crystal & space group & functional & volume [Å³/atom] \\
\hline
Mn2CuAl & Fm-3m & r²SCAN & 13.6 \\